{"formula": "monoclinic ordered InP₀.₂As₀.₄Sb₀.₄", "sg": "C2/m, #12", "case": "+2.25% shear strain between [001] and [010]", "xc": "DFT (r2SCAN)", "remark": "without LO-TO splitting", "highest Γ-point phonon frequency [1/cm]": 217}
{"formula": "cubic NbRuP", "sg": "F4̄3m, #216", "xc": "DFT (PBEsol)", "incompressibility [GPa]": 218}
{"formula": "tetragonal W₂IrCu", "sg": "I4/mmm, #139", "xc": "DFT (r2SCAN)", "remark": "without LO-TO splitting", "highest Γ-point phonon frequency [1/cm]": 217}
{"formula": "Cd2Hg2SSe3", "sg": "P3m1", "xc": "DFT (r2SCAN)", "atomic volume [Å³ per atom]": 28.3}
{"formula": "HfTiZrPd", "sg": "P4mm", "xc": "DFT (PBEsol)", "remark": "doubtful", "c-axis unscreened plasma energy [eV]": 3.469, "out-of-plane (c-axis) ρλ product [10⁻¹⁶ Ω m²]": 14.24}
{"formula": "cubic FrCdCl₃", "sg": "Pm3̄m, #221", "xc": "PET-MAD-S 1.6 (machine-learned potential)", "atomic volume [Å³ per atom]": 29.2}
{"formula": "hexagonal ThTlInF₆", "sg": "P6̄, #174", "case": "+3% biaxial strain in the (0001) plane", "xc": "DFT (PBEsol)", "atomic volume [Å³ per atom]": 17.8}
{"formula": "monoclinic K₂InBr₅", "sg": "C2, #5", "xc": "r²SCAN+D3(BJ)", "computed smallest direct gap [eV]": 3.365}
{"formula": "tetragonal Ti₃Zn₂Si", "sg": "P4/mmm, #123", "xc": "hybrid DFT (HSE06)", "elastic stiffness coefficient c33 [GPa]": 184.0, "elastic stiffness coefficient c44 [GPa]": 98.78, "VRH Poisson's ratio": 0.307, "speed of sound (longitudinal, polycrystalline) [km/s]": 5.909, "transverse elastic wave velocity in the polycrystal [km/s]": 3.121, "Debye temperature from elastic constants [K]": 421.2}
{"formula": "Au2InSnSb2", "sg": "R3m", "xc": "DFT (PBEsol)", "lattice parameter a [Å]": 4.684, "unit-cell parameter c [Å]": 23.64, "ρ [g/cm^3]": 9.662, "avg. NN distance r_NN [Å]": 2.871}
{"formula": "tetragonal Y₆Co₄NiPd", "sg": "I4/mmm, #139", "xc": "SevenNet-0 (machine-learned potential)", "E_form [eV atom⁻¹]": -0.30}
{"formula": "rhombohedral ordered AlAs₀.₄Sb₀.₆", "sg": "R3m, #160", "xc": "SG4", "harmonic average of the effective mass of holes over crystal directions [m0]": 0.215}
{"formula": "tetragonal AgSbF₄", "sg": "P4/mmm, #123", "xc": "SevenNet-l3i5 (machine-learned potential)", "remark": "without LO-TO splitting", "highest Γ-point phonon frequency [1/cm]": 336}
{"formula": "ZnHg3Se4", "sg": "I-42m", "xc": "PET-MAD-S 1.6+D3(BJ) (machine-learned potential)", "atomic volume [Å³ per atom]": 27.3}
{"formula": "tetragonal BaPtAl₃", "sg": "I4mm, #107", "xc": "DFT (PBEsol)", "E_form [eV atom⁻¹]": -0.60}
{"formula": "RuRh4Ti5", "sg": "P4/mmm", "xc": "DFT-LDA", "atomic volume [Å³ per atom]": 14.1}
{"formula": "MgInAlSe4", "sg": "I-4", "case": "+0.5% biaxial strain in the (110) plane", "xc": "DD-RSH-CAM", "computed E_g [eV]": 3.32}
{"formula": "tetragonal BaCaSb", "sg": "P4/nmm, #129", "xc": "DFT (PBEsol)", "atomic volume [Å³ per atom]": 35.6}
{"formula": "orthorhombic Ca₂Al₂Se₅", "sg": "Ima2, #46", "xc": "MACE-MPA-0 (machine-learned potential)", "remark": "without LO-TO splitting", "highest Γ-point phonon frequency [1/cm]": 353}
{"formula": "tetragonal Ag₂ZnGeTe₄", "sg": "I4̄2m, #121", "xc": "MACE-MPA-0 (machine-learned potential)", "atomic volume [Å³ per atom]": 31.7}
{"formula": "MoPt3", "sg": "I4/mmm", "xc": "DFT (PBEsol)", "atomic volume [Å³ per atom]": 14.9}
{"formula": "HfPt2S6", "sg": "C2/m", "xc": "HSE06+D3(BJ)", "E_form [eV atom⁻¹]": -0.93}
{"formula": "LaPtBiO6", "sg": "P312", "xc": "DFT (r2SCAN)", "ρ [g/cm^3]": 8.056, "avg. NN distance r_NN [Å]": 2.066, "lattice parameter a [Å]": 5.424, "unit-cell parameter c [Å]": 5.169, "average of the 6 shortest interatomic distances from the Pt site [Å]": 2.002}
{"formula": "trigonal HfZrPtS₆", "sg": "P3m1, #156", "xc": "r²SCAN+D3(BJ)", "lowest optical phonon frequency at Γ (imaginary shown as negative) [1/cm]": 22.94}
{"formula": "trigonal SrCa₂O₃", "sg": "P3̄m1, #164", "case": "at 3 GPa", "xc": "hybrid DFT (HSE06)", "computed smallest direct gap [eV]": 5.252}
{"formula": "tetragonal BeNaAgSiSe₄", "sg": "I4̄, #82", "xc": "DFT (PBEsol)", "average electron effective mass [m0]": 0.16}
{"formula": "monoclinic ordered Zn₀.₂Hg₀.₈S₀.₂Se₀.₂Te₀.₆", "sg": "Cm, #8", "xc": "DFT (PBEsol)", "lowest optical phonon frequency at Γ (imaginary shown as negative) [1/cm]": 16.01}
{"formula": "monoclinic SrZrBi₂O₈", "sg": "C2/m, #12", "xc": "r²SCAN+D3(BJ)-ATM", "atomic volume [Å³ per atom]": 14.4}
{"formula": "Ba2RuAlO6", "sg": "Fm-3m", "case": "+4.5% shear strain between [110] and [001]", "xc": "r²SCAN+SOC", "remark": "not the ground state", "max. atomic spin moment m_s [μ_B]": 1.900, "max. abs. orbital moment on a single atom [μ_B]": 0.022}
{"formula": "CdAs2PbO6", "sg": "R3", "xc": "r²SCAN+rVV10", "remark": "doubtful", "harmonic average of the effective mass of holes over crystal directions [m0]": 4.123}
{"formula": "cubic BaWF₆", "sg": "Fm3̄m, #225", "case": "-1% uniaxial strain along [001]", "xc": "DFT (PBEsol)", "remark": "without LO-TO splitting", "highest Γ-point phonon frequency [1/cm]": 631}
{"formula": "trigonal Al₃PBi₂", "sg": "P3m1, #156", "xc": "DFT-LDA", "E_form [eV atom⁻¹]": -0.10}